Simulation summary

According to DFT-r2SCAN, In3GaN4 (Pm) (-2% biaxial strain in the (001) plane) has an energy relative to the unstrained cell of 9.534 meV/atom and a mean in-plane stress, positive in tension of -5.152 GPa.
At the DFT-PBEsol level, 4H-zinc sulfide (P6₃mc, hexagonal) ((0001) in-plane biaxial strain of -1.6%) shows an energy relative to the unstrained cell of 5.283 meV/atom and a mean in-plane stress, positive in tension of -2.627 GPa.
At the PET-OMat-S (machine-learned potential) level, the manganese iron boride MnFeB₈ (P2/m, monoclinic) (-1% uniaxial deformation along [001]) shows an energy relative to the unstrained cell of 1.562 meV/atom and a uniaxial stress, positive in tension of -7.520 GPa.
According to SevenNet-l3i5 (machine-learned potential), Mg₂Sn₂STe₃ (Pmmm, orthorhombic) ((001) in-plane biaxial strain of +4.5%) has an energy relative to the unstrained cell of 27.92 meV/atom and a mean in-plane stress, positive in tension of 3.421 GPa.